r2SCAN+rVV10 predicts that the band of the O-H stretch of OH bonded to Si (2 modes per cell) at the reacting site before the step O-H* + SiH2I2 → O-SiH2I* + HI on amorphous SiO₂ surface carrying 4.1 × 10¹⁴ OH/cm² (computational cell 1.5 nm² in area) (remark: such values missed their lab check in r2SCAN+rVV10; one small patch, and a learned potential made the glass) has a harmonic wavenumber (intensity-weighted mean) of 3842 cm-1, an anharmonic wavenumber (Morse estimate) of 3657 cm-1 and a harmonic wavenumber with D in place of H of 2798 cm-1.
DFT (PBEsol) predicts that the band of the antisymmetric C-H stretch of CH3 bonded to C (4 modes per cell) at the reacting site after the step O-H* + Hf(MeCp)2Me(OMe) → O-Hf(MeCp)2(OMe)* + CH4 on hydroxyl-terminated α-Al₂O₃(0001) (15.3 μ-OH/nm²) (computational cell 1.4 nm² in area) (remark: such values missed their lab check in r2SCAN+rVV10; the product may have lower forms) has a harmonic wavenumber (intensity-weighted mean) of 2998 cm-1.
r2SCAN+rVV10 predicts that a gain peak (mostly the bend of CH bonded to two C and Hf) in the infrared difference spectrum (after less before, reacting groups only, field normal to the surface, 20 cm-1 line width) of the step N-H* + Hf(MeCp)2Me(OMe) → N-Hf(MeCp)2(OMe)* + CH4 on (0001) face of beta-Si₃N₄ carrying 6.0 NH₂ sites and 6.0 NH sites per nm² (computational cell 1.5 nm² in area) (remark: such values missed their lab check in r2SCAN+rVV10; the product may have lower forms) has a harmonic wavenumber of 1052 cm-1.
r2SCAN+rVV10 predicts that the band of the Ge-B stretch of BH2 bonded to two Ge (mixed with the skeletal bend at Ge bonded to B, Ge and two Si; the lower in wavenumber of 2 such; one mode per cell) at the reacting site after the step BH3(g) → BH2* + H* (at the two atoms of one dimer (bare Ge and bare Ge)) on silicon (001) (clean, 2x1 reconstruction) (computational cell 2.4 nm² in area) (remark: the product may have lower forms) has a harmonic wavenumber of 331 cm-1 and a harmonic wavenumber with D in place of H of 308 cm-1.
PBEsol at r2SCAN's lattice predicts that the Cl_C–C_Si complex in 4H-SiC (4H polytype, charge +3, Cs symmetry, local vibrational mode: the highest of 4) (remark: may lie within the host's longitudinal optical band) has a harmonic wavenumber of 1024 cm-1.
ωB97X-D3(BJ) gives gaseous In(OH)⁻ (doublet, anion of: hydroxoindium) (remark: more diffuse functions might bind the anion more) a harmonic wavenumber (mode 1 of 3 in ascending order) of 446 cm-1, a harmonic wavenumber (mode 2 of 3 in ascending order) of 615 cm-1 and a harmonic wavenumber (mode 3 of 3 in ascending order) of 3887 cm-1.
DFT (PBEsol) predicts that the band of the antisymmetric deformation of CH3 bonded to N (the higher in wavenumber of 2 such; 2 modes per cell) at the reacting site after the step SiMe3(NMe2) → SiMe3* + NMe2* on bare AlN(10-10) (0.9 nm² cell) (remark: the product may have lower forms) has a harmonic wavenumber (intensity-weighted mean) of 1426 cm-1.
HSE06 at r2SCAN's lattice gives the Mg_Hf–C_O complex in monoclinic HfO₂ (charge +1, at a 3-fold site of O, C1 symmetry, local vibrational mode: the only one) (remark: its lab check passed, but had no case like this) a harmonic wavenumber of 1065 cm-1.
r2SCAN meta-GGA predicts that the Hᵢ–P_Si complex in sinoite (Si₂N₂O) (charge -2, C1 symmetry, local vibrational mode: the 2nd highest of 2, a bend or wag of H across its bond to N) (remark: may depend on the cell's size and k-points) has a harmonic wavenumber of 1365 cm-1 and a harmonic wavenumber (¹⁵N in place of ¹⁴N at an N 1.07 Å from the defect's H) of 1359 cm-1.
ωB97X-D3(BJ) gives gaseous SbO2F (name: fluorodioxoantimony) a harmonic wavenumber (mode 1 of 6 in ascending order) of 176 cm-1, a harmonic wavenumber (mode 2 of 6 in ascending order) of 216 cm-1, a harmonic wavenumber (mode 3 of 6 in ascending order) of 229 cm-1, a harmonic wavenumber (mode 4 of 6 in ascending order) of 664 cm-1, a harmonic wavenumber (mode 5 of 6 in ascending order) of 868 cm-1 and a harmonic wavenumber (mode 6 of 6 in ascending order) of 940 cm-1.
RPBE at r2SCAN's lattice gives the C_As defect in GaAs (charge -1, Td symmetry, local vibrational mode: the only one, 3-fold degenerate) a harmonic wavenumber (64-site cell, one k-point) of 563 cm-1.
DFT (PBEsol) predicts that the band of the antisymmetric Hf-Cl stretch of Cl bonded to Hf (2 modes per cell) at the reacting site after the step HfCl4 → HfCl3* + Cl* on clean Al(111) (computational cell 1.1 nm² in area) (remark: such values missed their lab check in r2SCAN+rVV10; the product may have lower forms) has a harmonic wavenumber (intensity-weighted mean) of 357 cm-1.
DFT (PBEsol) predicts that the band of the twist of CH2 bonded to C and S (mixed with the rock of CH3 bonded to C; one mode per cell) at the reacting site after the step EtSH → SEt* + H* (EtSH dissociates at a bond to H) on clean Ru(0001) (computational cell 1.0 nm² in area) (remark: such values missed their lab check in r2SCAN+rVV10; the product may have lower forms) has a harmonic wavenumber of 956 cm-1.
ωB97X-D3(BJ) gives gaseous HCHO (name: formaldehyde) a harmonic wavenumber (mode 1 of 6 in ascending order) of 1215 cm-1, a harmonic wavenumber (mode 2 of 6 in ascending order) of 1273 cm-1, a harmonic wavenumber (mode 3 of 6 in ascending order) of 1539 cm-1, a harmonic wavenumber (mode 4 of 6 in ascending order) of 1850 cm-1, a harmonic wavenumber (mode 5 of 6 in ascending order) of 2930 cm-1 and a harmonic wavenumber (mode 6 of 6 in ascending order) of 2994 cm-1.
PBEsol at r2SCAN's lattice predicts that C on O's site next to C on O's site in β-Ga2O3 (C2/m) (charge -2, at a 3-fold site of O, Ci but nearly C2h symmetry, local vibrational mode: the 2nd highest of 3, shared by the defect's C and C) (remark: its lab check passed, but had no case like this; may lie within the host's longitudinal optical band) has a harmonic wavenumber of 832 cm-1.
r2SCAN+rVV10 predicts that the band of the bend of GeH bonded to three Ge (2 modes per cell) at the reacting site before the step Ge-H* + SiMe3(NMe2) → Ge-NMe2* + SiHMe3 on 2×1-reconstructed (100) face of germanium with one hydrogen atom chemisorbed on every dimer atom (computational cell 1.3 nm² in area) has a harmonic wavenumber (intensity-weighted mean) of 555 cm-1 and a harmonic wavenumber with D in place of H of 396 cm-1.